DFT results

With DFT-PBEsol, we obtain for Mg₂Cd₃ZnTe₆ (magnesium cadmium zinc telluride) [C222, No. 21] (remark: doubtful) a static dielectric constant of 10.
Calculations on YCd2AsO6 [R3] with r2SCAN+D3(BJ) yield a static dielectric constant of 20.